At the r²SCAN level, Rb2Al4SnTe8 (space group C2) shows a crystal density of 4.55 g/cm^3, an energy above the convex hull of competing phases of 46 meV per atom and a cohesive energy per atom of 3.19 eV atom⁻¹.

According to r²SCAN, Pt2Be2In (space group I4/mmm) has a crystal density of 12.06 g/cm^3, a cohesive energy per atom of 4.61 eV atom⁻¹ and a DOS at the Fermi level of 0.263 per eV per atom.

At the r²SCAN level, V2SiO5 (space group Fddd) shows a crystal density of 3.91 g/cm^3, an energy above the convex hull of competing phases of 6 meV per atom and a cohesive energy per atom of 6.31 eV atom⁻¹.

At the r²SCAN level, ordered TcGa0.5Al0.5Ge (space group P4mm) shows a crystal density of 8.52 g/cm^3, an energy above the convex hull of competing phases of 1 meV per atom and a cohesive energy per atom of 4.81 eV atom⁻¹.

At the r²SCAN level, Ag6GeSi2O9 (space group P2_12_12_1) shows a crystal density of 6.23 g/cm^3, an energy above the convex hull of competing phases of 33 meV per atom and a cohesive energy per atom of 4.47 eV atom⁻¹.

At the r²SCAN level, Ba2ZrTeO6 (space group Fm-3m) shows a crystal density of 6.32 g/cm^3, an energy above the convex hull of competing phases of 151 meV per atom and a cohesive energy per atom of 5.60 eV atom⁻¹.

According to r²SCAN, 2H-TaSe2 (space group P63/mmc) has a crystal density of 8.01 g/cm^3. Measurements on TaSe2 (P63/mmc) find a density of 8.669 g/cm³ (2H).

At the r²SCAN level, NbNiOs (space group Pnma) shows a crystal density of 13.40 g/cm^3, an energy above the convex hull of competing phases of 104 meV per atom, a cohesive energy per atom of 6.60 eV atom⁻¹ and a DOS at the Fermi level of 0.75 per eV per atom.

At the r²SCAN level, CoBe2Si3 (space group I4cm) shows a crystal density of 3.78 g/cm^3, an energy above the convex hull of competing phases of 198 meV per atom, a cohesive energy per atom of 4.39 eV atom⁻¹ and a DOS at the Fermi level of 0.26 per eV per atom.

At the r2SCAN+rVV10 level, MgZnGe2As4 (space group Pc) shows a crystal density of 4.75 g/cm^3, an energy above the convex hull of competing phases of 24 meV per atom and a cohesive energy per atom of 3.25 eV atom⁻¹.

According to GGA-PBEsol, Ni3GaAlGe (space group P-6m2) has a crystal density of 6.98 g/cm^3, an energy above the convex hull of competing phases of 57 meV per atom and a DOS at the Fermi level of 0.52 per eV per atom.

At the r²SCAN level, Mg6Cd2SeS7 (space group P-4m2) shows a crystal density of 2.95 g/cm^3, an energy above the convex hull of competing phases of 30 meV per atom and a cohesive energy per atom of 3.65 eV atom⁻¹.

At the r²SCAN level, Mg3Al13O2 (space group P4mm) shows a crystal density of 2.79 g/cm^3, an energy above the convex hull of competing phases of 54 meV per atom, a cohesive energy per atom of 3.80 eV atom⁻¹ and a DOS at the Fermi level of 0.30 per eV per atom.

At the r²SCAN level, RhPdBeAl5 (space group P-6m2) shows a crystal density of 5.00 g/cm^3, an energy above the convex hull of competing phases of 84 meV per atom, a cohesive energy per atom of 4.45 eV atom⁻¹ and a DOS at the Fermi level of 0.15 per eV per atom.

At the r²SCAN level, LaYSbS (space group R3m) shows a crystal density of 5.72 g/cm^3, an energy above the convex hull of competing phases of 61 meV per atom, a cohesive energy per atom of 5.24 eV atom⁻¹ and a DOS at the Fermi level of 0.43 per eV per atom.

At the r²SCAN level, Th5Sb3 (space group P4/mmm) shows a crystal density of 10.09 g/cm^3, an energy above the convex hull of competing phases of 46 meV per atom, a cohesive energy per atom of 5.45 eV atom⁻¹ and a DOS at the Fermi level of 0.80 per eV per atom.